Computed values

HISS run on Si2Se [Cmcm, No. 63], at a pressure of 2 GPa (remark: doubtful) finished: calculated smallest direct gap = 0.654 eV
LDA run on CaAg2Se2 [P-3m1], on the lattice of CaAg2Te2 finished: calculated smallest direct gap = 0.233 eV
ωB97X run on chalcopyrite zinc tin nitride, at a pressure of 5 GPa finished: calculated smallest direct gap = 6.071 eV
evGW@r²SCAN run on Sc2GaAlN4 [P2/m, No. 10] finished: calculated smallest direct gap = 2.717 eV
HSEsol run on Rb2NbSeCl5 [I4mm, No. 107], at a pressure of 4 GPa finished: calculated smallest direct gap = 2.246 eV
SCAN+rVV10 run on Fr2CuAgTiS4 [C222, No. 21] finished: calculated smallest direct gap = 2.223 eV
AM05 run on KAuP2 [Cm, No. 8] finished: calculated smallest direct gap = 1.037 eV
HISS run on Cs2P2SO5 [Imm2, No. 44] finished: calculated smallest direct gap = 6.296 eV
HISS run on Fr5CuO2Te [P4/mmm, No. 123] finished: calculated smallest direct gap = 1.939 eV
r2SCAN run on PbCd2Se3 [Imm2, No. 44] finished: calculated smallest direct gap = 2.002 eV
GLLB-SC run on MgPb5SSe5 [P2/m, No. 10], +3% isotropic strain within the (001) plane finished: calculated smallest direct gap = 1.045 eV
r2SCAN run on InGa3P2Sb2 [Amm2, No. 38], at the lattice parameters of InGa3P2As2 finished: calculated smallest direct gap = 0.322 eV